Calculated properties

Y3Cu2Ag (P4/mmm) was studied in PET-MAD-S 1.6 (machine-learned potential), where its atomic volume equals 21.8 Å³/atom.
Sr₃In₄Ge₂ (C2/m) was studied in PBEsol, where its atomic volume equals 27.5 Å³/atom.
KRbSn₂S₂O (C2/m) was studied in HSE06, where its atomic volume equals 31.5 Å³/atom.
Within SevenNet-l3i5 (machine-learned potential), VMnFeCo (F-43m) is found to have an atomic volume of 11.5 Å³/atom.
Within HSE12s, PtNiAuGa (P4mm) is found to have an atomic volume of 14.1 Å³/atom.
Within GAM, Mg₄ZnCdO₆ (C2) is found to have an atomic volume of 10.6 Å³/atom.
Within PBEsol, ordered Hf₀.₇₅Zr₀.₂₅WAg (I4mm) is found to have an atomic volume of 17.6 Å³/atom.
Ti4N (Pm-3m) was studied in HSE06, where its atomic volume equals 14.2 Å³/atom.